We ran PET-OMat-S (machine-learned potential) on tetragonal Ta2V2Si4As3P (space group I4mm, No. 107) and found that its formation energy per atom is -0.5 eV/atom.
When WTaS4 (space group P-6m2) is calculated with LDA, the formation energy per atom is -1.1 eV/atom.
We ran HSE06 on tetragonal Rh2CoAl2 (space group I4/mmm, No. 139) (remark: doubtful: the cell isn't fully relaxed) and found that its formation energy per atom is -0.8 eV/atom.
We ran PBEsol on CdGa4P4Se (space group Cm) (remark: doubtful: it relaxed to a cell whose proportions differ from the given one's by over 8%) and found that its formation energy per atom is -0.4 eV/atom.
We ran BEEF-vdW on hexagonal KLuTe2 (space group P63/mmc, No. 194) and found that its formation energy per atom is -1.3 eV/atom.
We ran RPA@r²SCAN on WNi4 (space group I4/m) and found that its formation energy per atom is 0.0 eV/atom.
When tetragonal HfMn2AsP (space group P4/nmm, No. 129) is calculated with PBEsol, the formation energy per atom is -0.6 eV/atom.
We ran LDA on monoclinic CdZnSiO4 (space group P2/m, No. 10) (remark: doubtful: it includes the strain energy of another functional's geometry) and found that its formation energy per atom is -2.1 eV/atom.